Relaxed structures from a DFT study of interstitial F at the Ga core of the Lomer edge dislocation in GaAs (F-43m)

They can include metastable forms and reference structures, such as a clean host or a free molecule. Learned potentials proposed many of the starting structures, and made any amorphous part.

The defect in the dipole's cell (As280FGa280, charge -1), relaxed in r2SCAN:
561
Lattice="19.9079 -20.1493 -2.0116 19.9108 20.1493 1.9971 0 0 16.0337" pbc="T T T"
Ga 19.936 -17.999 -0.009
As 22.033 -16.557 -0.008
As 18.078 -16.487 -0.006
Ga 24.437 -12.288 -0.01
Ga 20.452 -12.239 -0.007
Ga 16.549 -12.141 -0.007
Ga 12.631 -11.981 -0.005
As 26.513 -10.898 -0.012
As 18.536 -10.751 -0.007
As 22.464 -10.807 -0.008
As 10.615 -10.673 -0.004
As 14.639 -10.677 -0.005
Ga 8.61 -6.691 -0.003
Ga 12.62 -6.691 -0.004
Ga 16.517 -6.565 -0.006
Ga 20.392 -6.478 -0.007
Ga 24.403 -6.469 -0.009
Ga 28.49 -6.397 -0.011
Ga 32.561 -6.397 -0.012
As 10.615 -5.402 -0.002
As 6.717 -5.223 -0.003
As 14.514 -5.225 -0.005
As 18.375 -5.04 -0.006
As 22.338 -5.028 -0.009
As 26.377 -4.981 -0.007
As 34.673 -4.98 -0.015
As 30.525 -4.879 -0.011
Ga 8.886 -1.355 -0.001
Ga 12.345 -1.356 -0.002
Ga 5.412 -0.823 -0.002
Ga 15.821 -0.824 -0.005
Ga 1.482 -0.742 0
Ga 19.75 -0.743 -0.008
Ga 23.761 -0.698 -0.006
Ga 37.291 -0.696 -0.016
Ga 27.804 -0.628 -0.011
Ga 33.243 -0.627 -0.012
F 10.615 -0.514 0
As 19.54 -19.398 1.995
Ga 18.303 -15.08 1.999
Ga 22.255 -15.136 1.996
As 20.335 -13.656 1.999
As 24.343 -13.738 1.995
As 16.476 -13.515 1.998
Ga 18.542 -9.359 1.997
Ga 22.473 -9.362 1.997
Ga 26.51 -9.407 1.993
Ga 10.615 -9.333 2
Ga 14.635 -9.336 2
As 8.601 -8.02 2.005
As 12.629 -8.02 2.004
As 16.585 -7.932 1.999
As 20.483 -7.9 1.997
As 24.48 -7.93 1.995
As 28.509 -7.894 1.993
Ga 10.615 -4.062 1.975
Ga 6.803 -3.877 2.011
Ga 14.429 -3.878 2.009
Ga 18.195 -3.632 2.002
Ga 22.157 -3.597 1.997
Ga 26.246 -3.521 1.997
Ga 34.803 -3.519 1.99
Ga 30.524 -3.376 1.993
As 5.088 -2.219 2.009
As 16.143 -2.22 2.006
As 20.074 -2.147 1.999
As 24.08 -2.119 1.999
As 36.971 -2.117 1.989
As 28.229 -2.013 1.994
As 32.819 -2.013 1.993
Ga 8.168 1.915 2.02
Ga 13.066 1.914 2.018
Ga 4.038 2.105 2.009
Ga 17.195 2.105 2.002
Ga 21.206 2.149 1.999
Ga 25.112 2.217 1.995
Ga 35.937 2.215 1.992
Ga 28.789 2.674 1.997
Ga 32.258 2.673 1.99
As 10.617 3.094 1.996
As 6.232 3.476 2.006
As 15.001 3.475 2.003
As 19.109 3.591 2.002
As 23.061 3.663 1.996
As 26.768 3.935 1.996
As 34.28 3.933 1.991
As 30.524 4.274 1.993
Ga 8.603 7.713 2.001
Ga 12.631 7.713 2
Ga 16.705 7.861 2
Ga 20.688 7.912 1.996
Ga 24.591 8.01 1.997
Ga 28.508 8.169 1.994
As 10.617 9.232 2
As 14.629 9.251 2.001
As 18.676 9.343 1.997
As 22.604 9.4 1.997
As 26.501 9.473 1.995
Ga 24.625 13.586 1.995
Ga 16.739 13.681 1.999
Ga 20.75 13.672 1.997
As 18.803 15.122 1.998
As 22.767 15.11 1.996
As 8.786 -2.553 2.066
As 12.445 -2.554 2.066
Ga 19.942 -17.998 4
As 22.039 -16.562 3.998
As 18.082 -16.489 4.002
Ga 24.436 -12.286 3.999
Ga 20.452 -12.238 4.002
Ga 16.549 -12.14 4.003
Ga 12.631 -11.98 4.004
As 26.513 -10.897 3.997
As 22.464 -10.806 4.002
As 10.615 -10.671 4.005
As 14.639 -10.678 4.005
As 18.535 -10.75 4.002
Ga 8.627 -6.672 4.005
Ga 12.603 -6.673 4.003
Ga 16.517 -6.567 4.005
Ga 20.391 -6.477 4.002
Ga 24.403 -6.469 4
Ga 28.49 -6.396 3.998
Ga 32.561 -6.397 3.997
As 10.615 -5.359 4.004
As 6.714 -5.229 4.015
As 14.517 -5.23 4.012
As 18.374 -5.041 4.006
As 22.338 -5.028 4.001
As 26.377 -4.981 4.002
As 34.673 -4.98 3.994
As 30.525 -4.878 3.997
Ga 9.399 -1.201 4.039
Ga 11.833 -1.202 4.038
Ga 5.525 -0.824 4.012
Ga 15.707 -0.824 4.009
Ga 1.52 -0.738 4.009
Ga 19.712 -0.739 4.002
Ga 23.748 -0.698 4.003
Ga 37.304 -0.696 3.993
Ga 27.799 -0.627 3.998
Ga 33.248 -0.626 3.997
As 7.726 0.53 4.013
As 13.506 0.53 4.011
As 3.662 0.701 4.01
As 17.57 0.701 4.003
As 21.601 0.75 4.004
As 25.617 0.842 3.999
As 35.434 0.841 3.996
As 29.279 1.337 4.001
As 31.767 1.336 3.994
Ga 10.617 4.628 4.003
Ga 6.402 4.918 4.01
Ga 14.832 4.917 4.007
Ga 18.887 5.012 4.006
Ga 22.837 5.071 4.001
Ga 26.677 5.305 4.001
Ga 34.372 5.303 3.995
Ga 30.525 5.572 3.998
As 8.584 6.206 4.005
As 12.649 6.206 4.003
As 16.798 6.41 4.006
As 20.804 6.495 4.001
As 24.663 6.637 4.001
As 28.516 6.838 3.999
As 32.534 6.837 3.997
Ga 10.617 10.74 4.004
Ga 14.632 10.741 4.005
Ga 18.668 10.788 4.002
Ga 22.599 10.792 4.001
Ga 26.506 10.814 4.001
As 16.661 12.22 4.003
As 24.556 12.219 4
As 12.632 12.255 4.004
As 20.657 12.25 4.002
Ga 22.947 16.518 4.004
Ga 18.985 16.553 4.004
As 21.068 18.003 4.004
As 19.545 -19.398 6.003
Ga 18.304 -15.081 6.007
Ga 22.257 -15.139 6.002
As 20.338 -13.658 6.006
As 24.346 -13.74 6.002
As 16.476 -13.515 6.006
Ga 18.54 -9.357 6.006
Ga 22.472 -9.361 6.005
Ga 26.51 -9.407 6.001
Ga 10.615 -9.329 6.009
Ga 14.63 -9.33 6.007
As 8.605 -8.011 6.01
As 12.625 -8.012 6.008
As 16.584 -7.932 6.009
As 20.482 -7.9 6.006
As 24.48 -7.93 6.004
As 28.509 -7.894 6.002
Ga 10.615 -4.024 6.011
Ga 6.833 -3.856 6.013
Ga 14.399 -3.857 6.011
Ga 18.181 -3.624 6.007
Ga 22.15 -3.595 6.004
Ga 26.243 -3.52 6.006
Ga 34.806 -3.518 5.998
Ga 30.524 -3.374 6.002
As 8.789 -2.511 6.014
As 12.443 -2.513 6.014
As 5.106 -2.214 6.014
As 16.125 -2.215 6.011
As 20.063 -2.144 6.006
As 24.074 -2.119 6.007
As 36.977 -2.116 5.997
As 28.226 -2.012 6.002
As 32.822 -2.012 6.001
Ga 8.182 1.919 6.016
Ga 13.051 1.918 6.014
Ga 4.049 2.105 6.014
Ga 17.184 2.105 6.007
Ga 21.199 2.15 6.008
Ga 25.109 2.217 6.003
Ga 35.94 2.216 6
Ga 28.788 2.674 6.005
Ga 32.258 2.673 5.999
As 10.617 3.102 6.008
As 6.239 3.47 6.011
As 14.994 3.469 6.008
As 19.102 3.587 6.008
As 23.058 3.662 6.004
As 26.767 3.934 6.004
As 34.281 3.932 5.999
As 30.524 4.273 6.002
Ga 8.604 7.713 6.009
Ga 12.63 7.713 6.009
Ga 16.706 7.862 6.01
Ga 20.689 7.913 6.006
Ga 24.591 8.011 6.006
Ga 28.509 8.17 6.003
As 10.617 9.233 6.009
As 14.629 9.251 6.01
As 18.677 9.344 6.006
As 22.605 9.401 6.006
As 26.501 9.473 6.005
Ga 24.625 13.584 6.006
Ga 16.739 13.682 6.008
Ga 20.751 13.673 6.007
As 18.804 15.122 6.008
As 22.768 15.109 6.008
Ga 19.943 -17.998 8.007
As 22.039 -16.561 8.006
As 18.082 -16.489 8.01
Ga 24.436 -12.286 8.005
Ga 20.452 -12.238 8.009
Ga 16.547 -12.138 8.009
Ga 12.63 -11.979 8.012
As 26.513 -10.897 8.005
As 18.535 -10.751 8.009
As 22.463 -10.806 8.009
As 10.615 -10.669 8.013
As 14.637 -10.674 8.011
Ga 8.629 -6.67 8.014
Ga 12.601 -6.671 8.012
Ga 16.508 -6.559 8.011
Ga 20.386 -6.474 8.01
Ga 24.401 -6.468 8.008
Ga 28.49 -6.396 8.006
Ga 32.561 -6.397 8.005
As 10.615 -5.36 8.013
As 6.723 -5.219 8.015
As 14.508 -5.221 8.013
As 18.368 -5.038 8.011
As 22.335 -5.027 8.008
As 26.375 -4.981 8.01
As 34.674 -4.979 8.002
As 30.525 -4.879 8.006
Ga 9.399 -1.228 8.014
Ga 11.834 -1.229 8.014
Ga 5.541 -0.815 8.014
Ga 15.691 -0.816 8.011
Ga 1.527 -0.737 8.017
Ga 19.705 -0.737 8.009
Ga 23.745 -0.697 8.011
Ga 37.308 -0.695 8.001
Ga 27.797 -0.627 8.006
Ga 33.25 -0.626 8.005
As 7.743 0.53 8.014
As 13.488 0.53 8.013
As 3.669 0.701 8.017
As 17.563 0.701 8.01
As 21.597 0.749 8.012
As 25.615 0.842 8.007
As 35.436 0.841 8.004
As 29.279 1.337 8.009
As 31.767 1.336 8.003
Ga 10.617 4.633 8.013
Ga 6.404 4.913 8.014
Ga 14.83 4.913 8.011
Ga 18.884 5.01 8.012
Ga 22.836 5.07 8.008
Ga 26.677 5.305 8.009
Ga 34.372 5.303 8.003
Ga 30.525 5.572 8.006
As 8.584 6.207 8.014
As 12.649 6.207 8.012
As 16.796 6.408 8.013
As 20.802 6.493 8.009
As 24.663 6.636 8.01
As 28.516 6.838 8.007
As 32.534 6.837 8.005
Ga 10.617 10.741 8.013
Ga 14.632 10.742 8.014
Ga 18.669 10.789 8.01
Ga 22.601 10.794 8.01
Ga 26.511 10.82 8.007
As 16.661 12.22 8.012
As 24.557 12.219 8.011
As 12.632 12.255 8.013
As 20.659 12.251 8.011
Ga 22.961 16.526 8.009
Ga 18.992 16.556 8.012
As 21.079 18.006 8.011
As 19.541 -19.398 10.011
Ga 18.302 -15.08 10.014
Ga 22.254 -15.136 10.009
As 20.335 -13.656 10.013
As 24.343 -13.737 10.008
As 16.475 -13.514 10.013
Ga 18.541 -9.359 10.013
Ga 22.472 -9.362 10.013
Ga 26.51 -9.407 10.009
Ga 10.615 -9.329 10.018
Ga 14.63 -9.33 10.016
As 8.605 -8.011 10.018
As 12.625 -8.012 10.017
As 16.584 -7.933 10.013
As 20.482 -7.9 10.012
As 24.479 -7.93 10.012
As 28.509 -7.894 10.01
Ga 10.615 -4.025 10.016
Ga 6.834 -3.854 10.017
Ga 14.399 -3.856 10.015
Ga 18.18 -3.624 10.013
Ga 22.15 -3.594 10.012
Ga 26.243 -3.52 10.013
Ga 34.807 -3.518 10.006
Ga 30.524 -3.374 10.009
As 8.79 -2.511 10.014
As 12.442 -2.513 10.014
As 5.106 -2.213 10.015
As 16.125 -2.213 10.012
As 20.063 -2.144 10.013
As 24.073 -2.118 10.015
As 36.977 -2.116 10.004
As 28.226 -2.012 10.01
As 32.822 -2.012 10.009
Ga 8.182 1.92 10.012
Ga 13.051 1.92 10.01
Ga 4.049 2.105 10.019
Ga 17.184 2.105 10.012
Ga 21.199 2.15 10.015
Ga 25.109 2.217 10.011
Ga 35.94 2.216 10.008
Ga 28.788 2.673 10.013
Ga 32.258 2.673 10.006
As 10.617 3.103 10.017
As 6.238 3.47 10.019
As 14.994 3.47 10.016
As 19.102 3.587 10.016
As 23.057 3.661 10.012
As 26.767 3.934 10.012
As 34.281 3.932 10.007
As 30.524 4.273 10.01
Ga 8.604 7.713 10.017
Ga 12.63 7.713 10.017
Ga 16.706 7.863 10.015
Ga 20.689 7.913 10.012
Ga 24.593 8.013 10.013
Ga 28.51 8.171 10.011
As 10.617 9.233 10.017
As 14.629 9.252 10.018
As 18.677 9.344 10.013
As 22.605 9.4 10.013
As 26.503 9.476 10.011
Ga 24.634 13.592 10.013
Ga 16.741 13.683 10.016
Ga 20.755 13.676 10.014
As 18.807 15.123 10.015
As 22.773 15.113 10.013
Ga 19.936 -17.999 12.015
As 22.032 -16.557 12.012
As 18.078 -16.487 12.018
Ga 24.436 -12.287 12.014
Ga 20.452 -12.238 12.018
Ga 16.549 -12.14 12.017
Ga 12.631 -11.98 12.02
As 26.513 -10.897 12.013
As 18.535 -10.75 12.017
As 22.464 -10.806 12.017
As 10.615 -10.672 12.021
As 14.639 -10.677 12.018
Ga 8.628 -6.672 12.023
Ga 12.602 -6.672 12.022
Ga 16.517 -6.567 12.017
Ga 20.391 -6.477 12.016
Ga 24.403 -6.469 12.015
Ga 28.49 -6.396 12.014
Ga 32.561 -6.397 12.013
As 10.615 -5.357 12.024
As 6.715 -5.228 12.014
As 14.517 -5.23 12.012
As 18.373 -5.041 12.015
As 22.338 -5.028 12.015
As 26.377 -4.981 12.017
As 34.673 -4.98 12.01
As 30.525 -4.878 12.014
Ga 9.4 -1.199 11.99
Ga 11.833 -1.201 11.99
Ga 5.526 -0.822 12.018
Ga 15.705 -0.822 12.015
Ga 1.521 -0.739 12.024
Ga 19.712 -0.739 12.017
Ga 23.748 -0.698 12.019
Ga 37.304 -0.696 12.009
Ga 27.799 -0.627 12.014
Ga 33.248 -0.626 12.013
As 7.728 0.533 12.016
As 13.504 0.532 12.014
As 3.663 0.701 12.023
As 17.569 0.701 12.017
As 21.6 0.75 12.019
As 25.617 0.842 12.015
As 35.434 0.841 12.012
As 29.279 1.337 12.017
As 31.767 1.336 12.011
Ga 10.617 4.629 12.023
Ga 6.401 4.919 12.02
Ga 14.833 4.918 12.016
Ga 18.887 5.013 12.018
Ga 22.837 5.071 12.015
Ga 26.678 5.305 12.016
Ga 34.372 5.303 12.011
Ga 30.525 5.572 12.014
As 8.584 6.206 12.022
As 12.649 6.207 12.021
As 16.799 6.411 12.019
As 20.805 6.495 12.016
As 24.664 6.637 12.016
As 28.516 6.838 12.014
As 32.534 6.837 12.013
Ga 10.617 10.74 12.021
Ga 14.632 10.742 12.022
Ga 18.669 10.788 12.017
Ga 22.6 10.793 12.017
Ga 26.511 10.82 12.016
As 16.662 12.22 12.019
As 24.557 12.218 12.014
As 12.633 12.255 12.021
As 20.659 12.25 12.017
Ga 22.962 16.526 12.015
Ga 18.992 16.556 12.019
As 21.079 18.006 12.017
As 19.515 -19.395 14.02
Ga 18.303 -15.081 14.023
Ga 22.255 -15.139 14.019
As 20.336 -13.657 14.022
As 24.344 -13.741 14.019
As 16.476 -13.515 14.022
Ga 18.542 -9.359 14.022
Ga 22.473 -9.362 14.021
Ga 26.51 -9.407 14.018
Ga 10.615 -9.334 14.026
Ga 14.635 -9.336 14.022
As 8.602 -8.02 14.023
As 12.628 -8.02 14.021
As 16.585 -7.932 14.023
As 20.483 -7.9 14.021
As 24.48 -7.93 14.02
As 28.509 -7.894 14.018
Ga 6.805 -3.875 14.017
Ga 14.427 -3.877 14.015
Ga 18.195 -3.633 14.02
Ga 22.157 -3.597 14.019
Ga 26.246 -3.521 14.021
Ga 34.804 -3.519 14.014
Ga 30.524 -3.376 14.018
As 8.788 -2.551 13.963
As 12.444 -2.553 13.963
As 5.089 -2.219 14.02
As 16.143 -2.22 14.017
As 20.073 -2.147 14.019
As 24.079 -2.119 14.023
As 36.971 -2.117 14.012
As 28.229 -2.013 14.018
As 32.819 -2.013 14.017
Ga 8.167 1.917 14.008
Ga 13.066 1.916 14.007
Ga 4.038 2.106 14.024
Ga 17.195 2.106 14.018
Ga 21.205 2.149 14.023
Ga 25.112 2.217 14.02
Ga 35.937 2.215 14.017
Ga 28.789 2.674 14.021
Ga 32.258 2.673 14.015
As 10.617 3.095 14.029
As 6.232 3.477 14.023
As 15.001 3.476 14.02
As 19.109 3.591 14.022
As 23.061 3.663 14.02
As 26.768 3.935 14.02
As 34.28 3.933 14.015
As 30.524 4.274 14.018
Ga 8.603 7.713 14.025
Ga 12.631 7.714 14.025
Ga 16.706 7.861 14.025
Ga 20.689 7.913 14.021
Ga 24.591 8.011 14.021
Ga 28.509 8.17 14.019
As 10.617 9.233 14.026
As 14.629 9.251 14.026
As 18.676 9.344 14.022
As 22.605 9.401 14.022
As 26.501 9.473 14.018
Ga 24.625 13.584 14.018
Ga 16.739 13.682 14.023
Ga 20.751 13.673 14.021
As 18.804 15.122 14.022
As 22.768 15.109 14.017
Ga 10.615 -4.062 14.054
As 7.554 0.6 16.031
As 13.679 0.597 16.029
As 3.591 0.72 16.033
As 17.642 0.719 16.026
As 21.626 0.753 16.028
As 25.627 0.843 16.024
As 35.424 0.842 16.021
As 29.28 1.338 16.026
As 31.766 1.338 16.019
Ga 10.617 4.63 16.03
Ga 6.404 4.915 16.031
Ga 14.83 4.915 16.028
Ga 18.886 5.01 16.029
Ga 22.837 5.07 16.025
Ga 26.677 5.305 16.025
Ga 34.372 5.303 16.02
Ga 30.525 5.572 16.023
As 8.584 6.206 16.03
As 12.649 6.206 16.029
As 16.797 6.408 16.03
As 20.804 6.494 16.025
As 24.663 6.637 16.025
As 28.516 6.838 16.023
As 32.534 6.837 16.022
Ga 10.617 10.74 16.03
Ga 14.632 10.742 16.03
Ga 18.668 10.788 16.026
Ga 22.599 10.793 16.026
Ga 26.506 10.815 16.023
As 16.661 12.22 16.028
As 24.556 12.219 16.024
As 12.632 12.255 16.029
As 20.658 12.25 16.026
Ga 22.948 16.517 16.022
Ga 18.985 16.553 16.026
As 21.069 18.003 16.024
